Calculated properties

LDA predicts that the (010) orthorhombic AlIn₂As₃ surface in Imm2 (6.3 Å thick) (remark: doubtful: it includes the strain energy of another functional's geometry) has a surface energy of 0.73 J/m². PBEsol predicts that the (001) surface of TiO₂(B) (6.3 Å thick) has an electron affinity of 4.48 eV. Measurements on TiO2 (phase not stated) find an electron affinity of 3.9 eV. SevenNet-0 (machine-learned potential) gives monoclinic CuAg₂Co in C2/m a shear modulus (Hill average) of 29.84 GPa, a Young's modulus (Hill average) of 82.23 GPa, a Poisson's ratio (Hill average) of 0.378, a longitudinal speed of sound in a polycrystal of 4.029 km/s, a transverse speed of sound in a polycrystal of 1.786 km/s and an elastic Debye temperature of 243.3 K. SevenNet-l3i5 (machine-learned potential) predicts that Si substituting for Zr in HfZrO4 in P-4m2 (1 in 4) has a substitution energy of 2.51 eV. PBE predicts that the (010) monoclinic NiPtGe₂ surface in P2₁/c (8.9 Å thick) has a density of states within about 0.2 eV of the Fermi level of 0.411 states/eV per atom. PET-OMat-S+D3(BJ) (machine-learned potential) gives neutral v_N (site 6 of 6) in monoclinic Al₅InN₆ in Cm (36-atom supercell, referenced to the pure elements) a defect formation energy of 3.53 eV. LDA predicts that a (001)-oriented slab of HfO₂ (≈8 Å thick, Hf → Si substitution at the outermost Hf sites) has an ionization potential of 7.37 eV. PBE gives the (100) D022 Al₃Ta surface in I4/mmm (3.9 Å thick) a mean distance to the nearest neighbour of 2.684 Å, a distance between the film's outermost nuclei of 1.904 Å and a shortest distance between two atoms of 2.656 Å. LDA gives the (11-20) surface of AgRu in P-6m2 (8.1 Å film) a theoretical band gap of 0.00 eV. PBEsol predicts that neutral v_Fe in tetragonal NiPt₂Fe in P4/mmm (periodic cell with 32 atoms) has a density of states within about 0.4 eV of the Fermi level of 0.896 states/eV per atom, a spin polarisation near the Fermi level of -34.14 %, a net spin moment of the cell of 34.16 μB and a largest spin moment on one atom of 3.188 μB. SCAN predicts that N_O (site 3 of 5) in monoclinic Li₂H₂SeO₅ in P2₁ (N doping level: 5%) has a net spin moment of the cell of 1 μB and a largest spin moment on one atom of 0.596 μB. PBEsol gives a neutral Ni vacancy in NiFe in R-3m (32-atom cell) a density of states within about 0.4 eV of the Fermi level of 1.115 states/eV per atom, a spin polarisation near the Fermi level of -39.82 %, a net spin moment of the cell of 49.64 μB and a largest spin moment on one atom of 2.505 μB.